First-principles data

[harmonic transition-state theory on RPBE//rev-vdW-DF2] the reaction SiHCH2CHCH2* → SiCH2CHCH2* + H* on Si-terminated IrSi(011) (axes b < a < c): log10 of the forward rate constant in s⁻¹ at 200 °C = 11.2, log10 of the forward rate constant in s⁻¹ at 300 °C = 11.6, log10 of the forward rate constant in s⁻¹ at 400 °C = 11.8, log10 of the reverse rate constant in s⁻¹ at 300 °C, per site at unit coverages = 8.1
[r2SCAN+rVV10] 5-coordinate surface site on α-AlF3(01-12), top Al atom (originally bonded to 5 F) carrying 1 NMe3, simulation cell with a 1.92 nm² cross-section parallel to the surface: net Bader charge on the Al atom = 2.64 e, Q_Bader(ligands, total) = 0.08 e, outward displacement of the Al atom = 0.40 angstrom, shortest Al-surface bond distance, d_min = 1.78 angstrom, residual coordination number of the Al atom to the surface = 5
[r2SCAN + Landauer transport] Σ83 (735)[11-2] symmetric tilt grain boundary in rock-salt HfN (remark: this method missed its lab check on pure metals' clean boundaries; may not be converged): area-normalized resistance = 2.25 fΩ m², R̄ = 72.5 %, conductance per area from the Landauer formula = 0.3214 ×10¹⁵ S/m²
[r2SCAN+rVV10] bare W(110), reaction Mo(MeCp)(CO)2(NO) → Mo(MeCp)(CO)(NO)* + CO* (Mo(MeCp)(CO)2(NO) = dicarbonyl(methylcyclopentadienyl)(nitrosyl)molybdenum) at a full inhibitor layer of butanethiol (bound by BuSH → C4H9* + S* + ½ H2; 2.7 per nm²), 1.48 nm² cell (remark: not checked against measurements; other bonds change too; the inhibitors move aside, over an unknown barrier): ΔE_r for forming the adsorbed products from the non-interacting reactants = -6.53 eV
[ωB97M-V//ωB97X-D3(BJ)] gas-phase dissociative electron attachment e⁻ + Sn(acac) → Sn⁻ + acac, acac: acetylacetonato (remark: not checked against measurements): thermochemical onset at 0 K = 2.43 eV
[RPBE ΔSCF on r2SCAN+rVV10 geometries] Mo(110), with half a layer of O in threefold hollows (2×1), S atom (in C6H13S; bonded to C, and to 3 Mo of the surface) of reacted HexSH (split into C6H13S (on Mo) and H (on Mo)), coverage 0.89 per nm² (remark: its lab check passed, but had no case like this; other products may be lower): S 2p3/2 XPS peak position on a Fermi-referenced binding-energy scale calibrated with one measured line = 162.31 eV
[PBE0-D3(BJ)/SMD//B3LYP-D4] the aqueous cleavage of the Si-O bond of Si(OSiH3)(OH)2-OSiH3 (a cluster model of SiO2) by HF with H3PO4, 3 further explicit waters, etchant at 1 mol/L, its parts already together, associative path (remark: this method missed its lab check; in ωB97M-V/SMD it lies below a neighboring minimum, so is no barrier from that side): ΔG‡(TS2, H transfer) measured from the separated reactants at 25 °C = 40.4 kJ/mol
[DD-PBE0] amorphous indium gallium zinc oxide (In:Ga:Zn = 4:2:3 in atomic ratio) with interstitial oxygen, site whose q = 0 optimized structure is a peroxide, cation distances 1.91 Å (Zn) and 2.18 Å (In) for one O, 2.22, 2.28 and 2.31 Å (all In) for the other, n-type limit with E_F at the CBM, ½O2 reservoir (remark: a learned potential made the glass; not checked against measurements, and a related check on crystals missed; one site in one model): E^f (q = 0) = 1.03 eV, E^f (q = -2) = -1.88 eV
[r2SCAN+rVV10] otherwise H-covered Si0.25Ge0.75(001)-2×1, strained to the lattice of Si (−3.0%), reaction Si2H6(g) → SiH3* + SiH3* (dissociative adsorption) at the two atoms of one dimer (bare Si and bare Si), 2.36 nm² cell (remark: this method missed its lab check on barriers; one random arrangement of the alloy): activation barrier relative to the adsorbed state = 0.43 eV, ΔE‡ measured from the infinitely separated reactants = -0.04 eV, backward reaction barrier = 2.58 eV, E_a,overall (largest energy increase from any state to a later one) = 0.43 eV
[LAK + Boltzmann transport] Pd/Si-terminated Fe2P-type Pd2Si(10-10) with a flat, clean surface, primitive surface unit cell (remark: the same calculation in r2SCAN missed its lab check on pure metals): non-specularity 1 − p of electron scattering (0 if specular) = 0.399, dρ/d(1/t) per surface in the thick-film limit, averaged over transport directions = 12.07 μΩ cm nm, resistivity increase due to surface scattering times film thickness, per surface, for thick films carrying current along [0001] = 5.30 μΩ cm nm, resistivity increase due to surface scattering times film thickness, per surface, for thick films carrying current along [1-210] = 18.88 μΩ cm nm, surface diffuseness 1 − p of the unrelaxed structure (0 = fully specular) = 0.393, Δρ·d per surface, thick-film limit, p = 0 = 30.28 μΩ cm nm
[PBE0-D3(BJ)//ωB97X-D3(BJ)] gas-phase dissociation Al(CH2tBu)Cl2 → AlCl2 + CH2tBu (remark: not checked against measurements): bond dissociation energy at 0 K = 3.29 eV
[r2SCAN with HSE06 band edges] 4H-silicon carbide in P63mc, hexagonal, magnesium-for-carbon substitution, substitutional 2a site bonded to 4 Si, mean bond length at the site 1.89 Å, chemical-potential limit that minimises the formation energy, μ_Mg − μ_Mg(elemental) = -0.31 eV, μ_C − μ_C(elemental) = -0.59 eV (remark: an unsure finite-size correction; not checked against measurements): defect formation energy at the valence band maximum (q = +4) = 2.99 eV, defect formation energy at the valence band maximum (q = +3) = 3.78 eV
[PBEsol on HSE06 geometries] diamond cubic silicon in Fd-3m, cubic, nickel at a substitutional site, charge -2, spin 1, about C3v symmetry, nucleus: Si with 4 Si at 2.34 to 2.36 Å, 3.95 Å from the atom with the most spin, mean of 3 alike: net unpaired spin inside the atomic Voronoi polyhedron = 0.013 electrons
[ωB97M-V//ωB97X-D3(BJ)] electron-impact ion-pair formation from gas-phase SiCl3(NiPr2) yielding SiCl3⁻ and rearranged NiPr2⁺ (remark: not checked against measurements): thermochemical onset at 0 K = 6.26 eV
[PBEsol on r2SCAN+rVV10 geometries] anatase cell of 8 TiO2 units with 4 of its titanium atoms replaced by germanium, single SQS, zero stress, space group P2221, ideal anatase axes with a ≤ b (remark: this method missed its lab check): optical dielectric constant along the a axis = 5.32, b-axis optical permittivity = 5.32, high-frequency dielectric constant along c = 5.22
[r2SCAN+rVV10] α-cristobalite SiO2(101) with 2.4 OSiMe3 and 2.4 OH per nm², etch step (*O)Si(CH3)3 + HF(g) → *OH + SiF(CH3)3(g) (HF breaking the last Si-O back bond), 1.63 nm² cell (remark: this method missed its lab check on barriers): activation barrier relative to the adsorbed state = 1.32 eV, relative energy of the transition state, with the separated reactants as zero = 0.70 eV, reverse reaction barrier with the products still adsorbed = 1.63 eV